When Ti₂CoNiSi₂ (Amm2) ((010) in-plane biaxial strain of +1.5%) is calculated with DFT (PBEsol), the a-axis lattice constant is 7.429 Å, the lattice constant b is 10.27 Å, the unit-cell parameter c is 6.085 Å, the ρ_calc is 5.782 g/cm^3, the mean distance to the closest neighbouring atom is 2.396 Å and the minimum first-shell distance around Co is 2.301 Å. We ran DFT (PBE) on SnGe (Imm2) and found that its a-axis lattice constant is 4.387 Å, its lattice constant b is 13.11 Å, its unit-cell parameter c is 6.221 Å, its ρ_calc is 5.327 g/cm^3, its mean distance to the closest neighbouring atom is 2.597 Å and its minimum first-shell distance around Sn is 2.687 Å.